DFT results

spinel FeV₂O₄ by v2-sregTM -> DOS within ~0.4 eV of EF 0.684 states/eV per atom, largest local spin magnetic moment μ_spin 3.424 μ_B
La2IrIn8 in Cmmm by r2SCAN -> DOS within ~0.4 eV of EF 0.385 states/eV per atom
tetragonal Sc₅RuPd₄ in P4/mmm by r²SCAN+D3(BJ) -> DOS within ~0.4 eV of EF 0.528 states/eV per atom
Ge3C4 in Cm, Si substituting for Ge (site 4 of 6), 1 in 18 by r²SCAN+SOC -> DOS within ~0.4 eV of EF 0.153 states/eV per atom
VCrB2 in Amm2 by PBEsol -> DOS within ~0.4 eV of EF 0.532 states/eV per atom
orthorhombic RuAl₆ in Cmcm by SOGGA11 -> DOS within ~0.4 eV of EF 0.276 states/eV per atom
Mg6In2N in P4/mmm, neutral Ne interstitial, 36-atom cell by r²SCAN+D3(BJ) -> DOS within ~0.4 eV of EF 0.293 states/eV per atom
triclinic Ga₇AlN₅As₃ in P1 by HSE06 -> DOS within ~0.4 eV of EF 0.054 states/eV per atom
monoclinic SrBiAs in C2/c, Ba_Sr, 1 of 10 replaced by r2SCAN (remark: doubtful: the cells may differ in a second way, such as a distortion that only some of them made, so their differences needn't come from the stated change) -> DOS within ~0.4 eV of EF 0.321 states/eV per atom
rhombohedral ZrCo₃B₂ in R3̄m, vanadium at the Zr position (site 1 of 2), 1 of 6 replaced by PBEsol -> DOS within ~0.4 eV of EF 0.562 states/eV per atom, spin polarization near the Fermi level -1.35 %, total spin magnetic moment of the cell 0.779 μ_B, largest local spin magnetic moment μ_spin 0.771 μ_B
hexagonal Ce₃CoAlS₇ in P6₃ by MGGAC -> DOS within ~0.4 eV of EF 0.411 states/eV per atom, spin polarization near the Fermi level 72.41 %, largest local spin magnetic moment μ_spin 2.238 μ_B
orthorhombic CaMgSn in Pnma, Cd_Mg, x_Cd = 12.5% by OFR2 -> DOS within ~0.4 eV of EF 0.150 states/eV per atom
tetragonal ordered Zr₀.₅Ti₀.₅N in I4₁/amd, neutral Ti_Zr, simulation box of 32 atoms by r2SCAN -> DOS within ~0.4 eV of EF 0.430 states/eV per atom
tetragonal Ca₂Cu₃NiAs₄ in P4̄m2 by rMS-RPBEl -> DOS within ~0.4 eV of EF 0.373 states/eV per atom
Y4Co3NiSn2 in Cm by r2SCAN -> DOS within ~0.4 eV of EF 0.604 states/eV per atom, spin polarization near the Fermi level -23.75 %, largest local spin magnetic moment μ_spin 1.510 μ_B, Y₂Ni₂Sn–Y₂Co₂Sn mixing energy (Cmmm endmembers as reference) 17.38 meV per atom
TiSn₂TaS₈, sheet by HISS+SOC -> DOS within ~0.4 eV of EF 0.140 states/eV per atom
ZrTiV2N4 in R-3m, P substituting for N (next to 3 Ti and 3 Zr), 12.5% P by r2SCAN -> DOS within ~0.4 eV of EF 0.614 states/eV per atom
MgVRu2 in P4/mmm, neutral V vacancy, 32-atom cell by r2SCAN -> DOS within ~0.4 eV of EF 0.801 states/eV per atom
cubic Fe₁₁Si₅ in Pm3̄m by HSE06 -> DOS within ~0.4 eV of EF 0.404 states/eV per atom, spin polarization near the Fermi level -42.77 %, largest local spin magnetic moment μ_spin 3.097 μ_B
tetragonal PtAgCu₆ in P4/mmm by rev-vdW-DF2 -> DOS within ~0.4 eV of EF 0.291 states/eV per atom
monoclinic WSnS₄ in Cm, Fe_W, 1 of 6 replaced by HSE06 -> DOS within ~0.4 eV of EF 0.150 states/eV per atom, spin polarization near the Fermi level 9.22 %, total spin magnetic moment of the cell 0.190 μ_B, largest local spin magnetic moment μ_spin 2.739 μ_B
orthorhombic Hf₂WIrO₈ in Cmm2, neutral V_Hf (site 1 of 2), simulation box of 24 atoms by AM05 -> DOS within ~0.4 eV of EF 0.397 states/eV per atom
FeCoNiGa in I-4m2, Au substituting for Co, 1 in 8 by SCAN+rVV10 -> DOS within ~0.4 eV of EF 0.475 states/eV per atom, spin polarization near the Fermi level -22.16 %, total spin magnetic moment of the cell 35.46 μ_B, largest local spin magnetic moment μ_spin 2.985 μ_B
monoclinic MgAu₃Cu in C2/c, neutral Cu_Mg, simulation box of 30 atoms by r2SCAN -> DOS within ~0.4 eV of EF 0.282 states/eV per atom
tetragonal Ba₂Mg₄Sn₃Bi in P4̄m2, neutral Bi_Ba, simulation box of 30 atoms by r2SCAN (remark: doubtful) -> DOS within ~0.4 eV of EF 0.237 states/eV per atom
monoclinic Ta₂V₂GaGe in C2/m by r²SCAN+SOC -> DOS within ~0.4 eV of EF 0.642 states/eV per atom, TaVGa–TaVGe mixing energy (Imma endmembers as reference) -19.3 meV per atom
NbWS2Se2 in Cm by HISS -> DOS within ~0.4 eV of EF 0.272 states/eV per atom
orthorhombic PtCo₅Al₆ in Cmmm by optB88-vdW -> DOS within ~0.4 eV of EF 0.513 states/eV per atom, spin polarization near the Fermi level 18.02 %, largest local spin magnetic moment μ_spin 0.288 μ_B
orthorhombic V₃AsN in Cmcm, C_N, 1 of 6 replaced by LDA -> DOS within ~0.4 eV of EF 0.908 states/eV per atom
cubic ruthenium oxide in Pa3̄, Bi_Ru, x_Bi = 25% by r2SCAN -> DOS within ~0.4 eV of EF 0.567 states/eV per atom
rhombohedral TiTaC in R3m, Nb_Ta (site 1 of 2), 1 of 8 replaced by HSE12 -> DOS within ~0.4 eV of EF 0.389 states/eV per atom
orthorhombic Hf₄Zr₂VSb₂ in Amm2 by LDA -> DOS within ~0.4 eV of EF 0.813 states/eV per atom